Relaxed structures from a DFT study of Si on In's site next to Zn on Ga's site in InGaAs2 (P-4m2); In and Ga in alternate (001) planes (the real alloy is mostly random)

They can include metastable forms, forms that only their symmetry keeps from distorting, and reference structures, such as a clean host or a free molecule. Many lattices were held, and may come from another functional. Learned potentials proposed many of the starting structures, and made any amorphous part.

A supercell with the defect (32 As, 15 Ga, 15 In, 1 Si and 1 Zn atoms), relaxed in r2SCAN:
64
Lattice="8.306 -8.306 0 8.306 8.306 0 0 0 11.8449" pbc="T T T"
In 8.306 0.016 0.001
In 12.462 0.014 0
As 8.335 -6.238 1.618
As 4.153 -2.069 1.58
As 8.281 -2.055 1.616
As 12.461 -2.066 1.599
As 4.157 2.081 1.597
As 8.275 2.075 1.622
As 12.463 2.082 1.605
As 8.335 6.253 1.608
Ga 2.119 -2.097 2.989
Ga 6.185 -2.097 2.985
Ga 10.376 -2.075 2.957
Ga 2.123 2.072 2.999
Ga 6.187 2.084 2.994
Ga 10.374 2.067 2.96
Ga 14.549 2.059 2.953
Ga 6.243 6.232 2.953
As 6.233 -4.178 4.32
As 10.378 -4.149 4.325
As 10.355 -0.006 4.33
As 14.567 -0.005 4.327
As 10.378 4.134 4.337
As 6.238 4.159 4.321
As 6.094 -0.001 4.447
As 2.226 -0.013 4.469
In 4.163 -4.091 5.916
In 8.302 -4.147 5.923
Si 4.176 -0.014 5.92
In 12.463 0.022 5.923
In 4.158 4.14 5.899
In 8.296 4.199 5.94
In 0.013 -0.014 5.973
In 8.286 0.019 5.961
As 4.151 -1.901 7.392
As 4.155 1.921 7.375
As 8.299 -6.217 7.523
As 8.327 -2.076 7.518
As 12.445 -2.089 7.512
As 8.327 2.102 7.525
As 12.455 2.12 7.52
As 8.293 6.234 7.542
Zn 2.072 -2.052 8.843
Ga 6.228 -2.032 8.817
Ga 6.243 2.027 8.849
Ga 10.389 -2.095 8.896
Ga 2.068 2.008 8.877
Ga 10.392 2.086 8.925
Ga 14.528 2.076 8.891
Ga 6.224 6.215 8.859
As 10.395 -4.187 10.224
As 6.211 -4.126 10.217
As 2.08 -0.027 10.229
As 6.224 -0.011 10.248
As 10.384 -0.018 10.248
As 14.536 -0.013 10.245
As 6.218 4.124 10.223
As 10.396 4.175 10.214
In 8.299 -4.147 11.84
In 12.461 -4.141 11.842
In 0.026 0.021 11.827
In 4.125 0.022 11.828
In 12.436 4.147 11.827
In 8.333 4.154 11.828

A supercell with the defect (32 As, 15 Ga, 15 In, 1 Si and 1 Zn atoms), relaxed in HSE06:
64
Lattice="8.306 -8.306 0 8.306 8.306 0 0 0 11.8449" pbc="T T T"
In 8.305 0.014 0.002
In 12.464 0.014 0
As 8.334 -6.238 1.615
As 4.153 -2.068 1.575
As 8.282 -2.056 1.613
As 12.461 -2.065 1.595
As 4.158 2.082 1.594
As 8.278 2.073 1.62
As 12.464 2.082 1.602
As 8.332 6.252 1.605
Ga 2.117 -2.096 2.987
Ga 6.186 -2.097 2.984
Ga 10.378 -2.075 2.958
Ga 2.121 2.071 2.998
Ga 6.19 2.082 2.993
Ga 10.376 2.067 2.962
Ga 14.548 2.058 2.955
Ga 6.241 6.231 2.955
As 6.233 -4.177 4.324
As 10.378 -4.15 4.329
As 10.353 -0.006 4.336
As 14.567 -0.004 4.333
As 10.377 4.137 4.34
As 6.237 4.157 4.325
As 6.093 -0.001 4.449
As 2.225 -0.012 4.471
In 4.162 -4.091 5.913
In 8.304 -4.145 5.922
Si 4.174 -0.012 5.916
In 12.461 0.023 5.923
In 4.157 4.138 5.899
In 8.295 4.198 5.939
In 0.013 -0.013 5.973
In 8.283 0.021 5.962
As 4.159 -1.9 7.383
As 4.153 1.92 7.373
As 8.3 -6.214 7.518
As 8.328 -2.074 7.514
As 12.446 -2.089 7.507
As 8.326 2.103 7.521
As 12.453 2.121 7.516
As 8.289 6.234 7.535
Zn 2.076 -2.056 8.843
Ga 6.23 -2.035 8.817
Ga 6.242 2.027 8.848
Ga 10.39 -2.094 8.893
Ga 2.067 2.01 8.879
Ga 10.39 2.081 8.927
Ga 14.529 2.076 8.888
Ga 6.224 6.215 8.858
As 10.394 -4.184 10.228
As 6.211 -4.127 10.221
As 2.08 -0.022 10.238
As 14.537 -0.012 10.248
As 6.218 4.124 10.227
As 10.394 4.166 10.224
As 6.225 -0.011 10.251
As 10.384 -0.021 10.254
In 8.299 -4.148 11.839
In 12.461 -4.141 11.841
In 0.025 0.021 11.828
In 4.127 0.024 11.829
In 12.436 4.145 11.828
In 8.332 4.151 11.831

A supercell with the defect (32 As, 15 Ga, 15 In, 1 Si and 1 Zn atoms), relaxed in PBEsol:
64
Lattice="8.306 -8.306 0 8.306 8.306 0 0 0 11.8449" pbc="T T T"
In 8.306 0.018 0
In 12.463 0.017 0.001
As 8.335 -6.237 1.615
As 4.153 -2.068 1.576
As 8.282 -2.053 1.615
As 12.461 -2.062 1.6
As 4.157 2.084 1.596
As 8.276 2.077 1.622
As 12.463 2.085 1.605
As 8.332 6.255 1.605
Ga 2.116 -2.101 2.984
Ga 6.187 -2.099 2.982
Ga 10.377 -2.08 2.957
Ga 2.121 2.065 2.997
Ga 6.188 2.078 2.995
Ga 10.375 2.065 2.961
Ga 14.549 2.055 2.953
Ga 6.242 6.229 2.954
As 6.233 -4.181 4.32
As 10.377 -4.153 4.325
As 10.354 -0.009 4.331
As 14.568 -0.007 4.329
As 10.377 4.134 4.339
As 6.239 4.156 4.322
As 6.1 -0.006 4.444
As 2.218 -0.018 4.462
In 4.164 -4.087 5.916
In 8.303 -4.14 5.922
Si 4.173 -0.016 5.918
In 12.462 0.026 5.922
In 4.157 4.14 5.899
In 8.295 4.208 5.941
In 0.015 -0.01 5.973
In 8.286 0.026 5.963
As 4.141 -1.904 7.404
As 4.153 1.925 7.378
As 8.301 -6.211 7.522
As 8.327 -2.071 7.519
As 12.446 -2.085 7.511
As 8.326 2.111 7.525
As 12.454 2.124 7.52
As 8.301 6.242 7.55
Zn 2.075 -2.06 8.844
Ga 6.226 -2.038 8.817
Ga 6.24 2.025 8.847
Ga 10.389 -2.097 8.895
Ga 2.069 2.005 8.877
Ga 10.39 2.084 8.926
Ga 14.53 2.072 8.889
Ga 6.225 6.212 8.859
As 10.395 -4.189 10.225
As 6.211 -4.129 10.217
As 2.081 -0.038 10.224
As 6.224 -0.013 10.249
As 10.385 -0.019 10.248
As 14.537 -0.014 10.245
As 6.219 4.122 10.224
As 10.396 4.179 10.213
In 8.299 -4.145 11.838
In 12.461 -4.137 11.843
In 0.028 0.023 11.824
In 4.125 0.025 11.828
In 12.437 4.147 11.826
In 8.334 4.154 11.829

A supercell with the defect (32 As, 15 Ga, 15 In, 1 Si and 1 Zn atoms), relaxed in RPBE:
64
Lattice="8.306 -8.306 0 8.306 8.306 0 0 0 11.8449" pbc="T T T"
In 8.305 0.02 -0.001
In 12.463 0.019 0
As 8.339 -6.235 1.619
As 4.153 -2.065 1.578
As 8.281 -2.052 1.615
As 12.461 -2.061 1.6
As 4.156 2.085 1.598
As 8.275 2.077 1.623
As 12.463 2.086 1.606
As 8.334 6.256 1.607
Ga 2.117 -2.097 2.989
Ga 6.187 -2.098 2.985
Ga 10.376 -2.08 2.956
Ga 2.122 2.059 3.004
Ga 6.188 2.074 2.997
Ga 10.374 2.064 2.961
Ga 14.55 2.054 2.952
Ga 6.243 6.228 2.953
As 6.232 -4.183 4.318
As 10.378 -4.154 4.324
As 10.352 -0.01 4.331
As 14.568 -0.009 4.328
As 10.376 4.132 4.338
As 6.239 4.155 4.321
As 6.092 -0.007 4.447
As 2.226 -0.018 4.472
In 4.163 -4.084 5.917
In 8.302 -4.139 5.92
Si 4.175 -0.015 5.916
In 12.461 0.028 5.922
In 4.158 4.14 5.901
In 8.296 4.211 5.942
In 0.014 -0.008 5.973
In 8.282 0.031 5.961
As 4.145 -1.895 7.394
As 4.153 1.918 7.37
As 8.301 -6.208 7.523
As 8.328 -2.069 7.516
As 12.445 -2.086 7.511
As 8.327 2.113 7.526
As 12.453 2.125 7.52
As 8.298 6.243 7.551
Zn 2.081 -2.063 8.84
Ga 6.225 -2.038 8.812
Ga 6.237 2.024 8.843
Ga 10.388 -2.101 8.895
Ga 2.074 2.001 8.873
Ga 10.391 2.079 8.929
Ga 14.529 2.072 8.89
Ga 6.222 6.211 8.861
As 10.395 -4.195 10.222
As 6.21 -4.126 10.214
As 2.081 -0.04 10.224
As 6.223 -0.014 10.246
As 10.385 -0.024 10.248
As 14.537 -0.015 10.245
As 6.218 4.119 10.223
As 10.396 4.176 10.212
In 8.298 -4.144 11.837
In 12.46 -4.135 11.843
In 0.027 0.026 11.826
In 4.125 0.028 11.828
In 12.437 4.149 11.828
In 8.334 4.155 11.829
